Within HSE, a-InGaZnO<sub>4</sub> containing one V_O (168-atom sample no. 2, Fermi level at the conduction band minimum, against ½O2) (remark: a learned potential made the glass; not checked against measurements) is found to have a site-minimum formation energy, charge +2 of 2.26 eV and a site-minimum formation energy, charge 0 of 2.74 eV.